Computed values

1. AgGaNBr in R3m, (11-20) surface, 6.7 Å film: DFT-PBEsol specific surface energy 0.49 J m⁻²
2. FeSb in P63/mmc, (11-20) surface, 4.0 Å film: PET-OMat-S (machine-learned potential) specific surface energy 0.88 J m⁻²
3. TaInS2(11-20) surface in P-6m2, 5.0 Å thick film: DFT-PBE specific surface energy 1.04 J m⁻²
4. NbMo2SnS8 in P-6m2, neutral sulfur-on-molybdenum antisite defect, supercell of 36 atoms: PBE+D3(BJ) DOS within ~0.4 eV of EF 0.337 states/eV per atom
5. Mg6AlSn in P-6m2, Ag substituting for Mg (site 2 of 2), 1 in 18: DFT-PBE substitution energy -0.17 eV
6. CdPbSnS3 in Pm: PET-MAD-S 1.6 (machine-learned potential) maximum zone-centre phonon frequency ω_max of the modelled cell 271.1 1/cm
7. Si3C5 in P-43m: DFT-PBEsol ΔH_mix from the Fd-3m end members C and Si 153.9 meV per atom
8. Sb2SeSI2 in Pmc2_1: r2SCAN+rVV10 me* 0.33 m_0
9. TiNiSi4 in R-3m: DFT-PBE DOS within ~0.4 eV of EF 0.346 states/eV per atom
10. SnMoS4 in Cm, two-dimensional structure, 1-layer-thick film: DFT (LDA) vacuum work function 6.08 eV
11. Al3InN4 in P-43m, tin substituting for indium, 1 of 4 replaced: DFT-r2SCAN length of lattice vector a 4.531 Å, doped-site bond distance d_avg, averaged over the 4 nearest neighbours 2.070 Å, ΔV/V (per-atom volumes) 0.576 %
12. HgZnSe2 in R3m, (11-20) surface, 8.5 Å film: PBE+D3(BJ) conduction band minimum below the vacuum level 4.56 eV